HfNi2ZnAl4 (space group I4/mmm), neutral vacancy on the Hf sublattice, supercell size: 32 atoms by TM => density of electronic states g(E) within roughly 0.4 eV on either side of the Fermi level 0.399 states/eV per atom
BiNiF6 (space group R-3), Mn at the Ni position, sublattice concentration 1/4 by MS0 => density of electronic states g(E) within roughly 0.4 eV on either side of the Fermi level 0.171 states/eV per atom, electron spin polarization in an energy window around E_F 80.89 %, largest single-site spin moment (m_max) 2.701 Bohr magnetons
Ti10Ga6N (space group P-31m), Al substituting for Ga, 16.7% Al by DFT-LDA => density of electronic states g(E) within roughly 0.4 eV on either side of the Fermi level 0.952 states/eV per atom
Sr5Ag3 (space group Fmmm) by AM05 => density of electronic states g(E) within roughly 0.4 eV on either side of the Fermi level 0.674 states/eV per atom
TiRuNiAl (space group F-43m), neutral Al-on-Ni antisite, 32-atom cell by r2SCAN meta-GGA => density of electronic states g(E) within roughly 0.4 eV on either side of the Fermi level 0.650 states/eV per atom
Sc3Si2 (space group P4/mbm), Al substituting for Si, 1 in 12 by DFT (PBEsol) => density of electronic states g(E) within roughly 0.4 eV on either side of the Fermi level 0.948 states/eV per atom
Sr2Pd3AgBi4 (space group P-4m2), neutral vacancy on the Sr sublattice, supercell size: 30 atoms by DFT (PBEsol) => density of electronic states g(E) within roughly 0.4 eV on either side of the Fermi level 0.471 states/eV per atom
YZnSn (space group P63/mmc), Pb at the Sn position, sublattice concentration 1/12 by MS-B86bl => density of electronic states g(E) within roughly 0.4 eV on either side of the Fermi level 0.194 states/eV per atom
Ti3Co2Cu3 (space group P-62m) by DFT (PBEsol) => density of electronic states g(E) within roughly 0.4 eV on either side of the Fermi level 0.713 states/eV per atom
fluorite-type PtSn2 (space group Fm-3m), Cd substituting for Pt, 1 in 8 by HSE06 hybrid DFT (remark: doubtful) => density of electronic states g(E) within roughly 0.4 eV on either side of the Fermi level 0.357 states/eV per atom
Hf3Zr2V3N8 (space group R3m), C at the N position (site 3 of 8), with 12.5% carbon by DFT (PBEsol) (remark: doubtful: the cell's symmetry or starting geometry may have kept it from a lower structure) => density of electronic states g(E) within roughly 0.4 eV on either side of the Fermi level 0.549 states/eV per atom
RuRhAl4 (space group Cmmm) by BEEF-vdW => density of electronic states g(E) within roughly 0.4 eV on either side of the Fermi level 0.438 states/eV per atom, mixing energy relative to RuAl2 and RhAl2 in the I4/mmm structure 30.07 meV per atom